Simulation summary

monoclinic hafnium oxide (P21/c, monoclinic), (Ti_Hf–Si_Hf) defect complex, charge -1, spin 1/2, about C1 symmetry, nucleus: O with 1 Ti at 2.01 Å and 2 Hf at 2.06 to 2.10 Å, 2.01 Å from the atom with the most spin | hybrid DFT (HSE06) | isotropic ¹⁷O hyperfine coupling a: 4.40 MHz | axial ¹⁷O hyperfine coupling b (A∥ = a + 2b): -2.19 MHz | quadrupole coupling eQVzz/h of ¹⁷O: -1.16 MHz | field-gradient asymmetry η: 0.28 | net spin on the atom (in its Voronoi cell): 0.011 electrons | net s spin on the atom (in its PAW sphere): -0.001 electrons
α-alumina (R-3c, rhombohedral), (Si_Al–Mg_Al) defect complex, charge -1, spin 1/2, about C1 symmetry, nucleus: O with 3 Al at 1.80 to 1.92 Å, 2.34 Å from the atom with the most spin | PBEsol on HSE06 geometries (remark: this charge is never the stable one) | isotropic ¹⁷O hyperfine coupling a: -98.3 MHz | axial ¹⁷O hyperfine coupling b (A∥ = a + 2b): -11.2 MHz | quadrupole coupling eQVzz/h of ¹⁷O: 2.15 MHz | net spin on the atom (in its Voronoi cell): 0.087 electrons
HfZrO4 (Pc), La on Zr's site next to La on Zr's site, polar orthorhombic phase, Hf and Zr in alternate (001) planes, charge -1, spin 1/2, about C1 symmetry, nucleus: O with 2 Hf at 2.08 to 2.13 Å and 2 La at 2.30 to 2.39 Å, 4.59 Å from the atom with the most spin | hybrid DFT (HSE06) (remark: this charge is never the stable one) | isotropic ¹⁷O hyperfine coupling a: -4.68 MHz | axial ¹⁷O hyperfine coupling b (A∥ = a + 2b): -3.14 MHz | quadrupole coupling eQVzz/h of ¹⁷O: -2.01 MHz | field-gradient asymmetry η: 0.76 | net spin on the atom (in its Voronoi cell): 0.018 electrons | net s spin on the atom (in its PAW sphere): 0.001 electrons
monoclinic ZrO2 (P21/c), F on O's site next to Mg on Zr's site, charge 0, spin 1/2, on the O site with 3 Zr at a mean 2.09 Å, about C1 symmetry, nucleus: O with 3 Zr at 2.03 to 2.18 Å, 2.91 Å from the atom with the most spin | hybrid DFT (HSE06) (remark: this charge is never the stable one) | isotropic ¹⁷O hyperfine coupling a: -4.21 MHz | axial ¹⁷O hyperfine coupling b (A∥ = a + 2b): -4.68 MHz | quadrupole coupling eQVzz/h of ¹⁷O: -0.92 MHz | field-gradient asymmetry η: 0.55 | net spin on the atom (in its Voronoi cell): 0.025 electrons | net s spin on the atom (in its PAW sphere): 0.001 electrons